At the vdW-DF level, CrMnP2S6 in C2 (ε_biax = +0.5% in the (001) plane) shows a volume of 21.6 Å³ per atom.
At the PBE+D3(BJ) level, trigonal Te in P3121 (at 8 GPa) (remark: doubtful) shows a lowest optical phonon at the zone centre (negative if imaginary) of 54.85 cm⁻¹.
At the r²SCAN+D3(BJ) level, InSbSe3 in R3m (+1.5% (0001) biaxial strain, out-of-plane dimension fixed) shows a mean electron mass of 0.22 electron masses.
According to AM05, InN6Sc4Y in Cm (remark: doubtful: it includes the strain energy of another functional's geometry) has an energy of formation of -1.77 eV per atom.
According to GGA-PBE, a sheet of MnPS3 (-1.5% biaxial strain in its plane) has a largest spin moment on one atom of 4.196 μB, an energy relative to the unstrained cell of 4.369 meV/atom and a mean in-plane stress, positive in tension of -1.293 N/m.
At the r²SCAN level, MgO4Zn3 in Amm2 shows a longest distance from O to its first shell of neighbours of 1.987 Å.
At the r²SCAN level, Al3AsBiSb in P3m1 shows an energy of formation of -0.24 eV per atom.
At the GGA-PBEsol level, MgPb2Se2Te in Imm2 shows a lattice constant a of 4.212 Å, a lattice constant b of 6.168 Å, a lattice constant c of 12.80 Å, a density of 7.233 g/cm³, a mean distance to the nearest neighbour of 2.885 Å and a shortest distance from Pb to its first shell of neighbours of 2.957 Å.
According to GGA-PBE, GeSi3 in P-4m2 has a bulk modulus of 79 GPa.
According to GLLB-SC, AlGaO3 in R3c has a mean electron mass of 0.37 electron masses.
At the GGA-PBEsol level, BaO6SnTi2 in P4/mmm (remark: doubtful) shows a mean electron mass of 0.61 electron masses.
According to GGA-PBE, Y2Sc3GaN6 in C2/m has a mean electron mass of 0.29 electron masses.
At the LDA level, CdMgO4Zn2 in Pmm2 (-3% (100) biaxial strain, out-of-plane dimension fixed) (remark: doubtful) shows a hole mass (harmonic mean over directions) of 0.598 m_e.
According to GGA-PBE, GaInN2 in Pmc21 has a lattice constant a of 3.376 Å, a lattice constant b of 5.904 Å, a lattice constant c of 5.506 Å, a density of 6.432 g/cm³, a mean distance to the nearest neighbour of 2.021 Å and a shortest distance from In to its first shell of neighbours of 2.150 Å.
At the GGA-PBE level, LaPt2Ti in Fm-3m (remark: not the ground state; doubtful) shows a net moment of 0.32 μB per atom.
At the rVV10 level, OsIrSe4 in P2/m (at 2 GPa) shows a density of states within about 0.2 eV of the Fermi level of 0.963 states/eV per atom.